Al4B4N4AsP3 (P-6m2); r²SCAN+rVV10 (remark: doubtful: it includes the strain energy of another functional's geometry); energy of mixing from AlBNAs and AlBNP in the P-6m2 structure -3.315 meV/atom